Calculated properties

reduced-density amorphous InGaZnO<sub>4</sub> (ρ = 4.75 g cm⁻³), Ga atom (bonded to 4 O; 3.15 Å from the defect) at an O vacancy holding two H (charge +2; as one H on metal and a hydroxyl; the missing O was bonded to 2 In and 1 Zn; nearest metals In at 2.0 Å, Zn at 2.5 Å, Zn at 2.8 Å, Zn at 3.7 Å and Ga at 4.0 Å) | LAK on r²SCAN geometries (remark: such values missed their lab check; a learned potential made the glass; includes a lasting rearrangement of the glass) | gallium-71 quadrupolar coupling C_Q: 18.3 MHz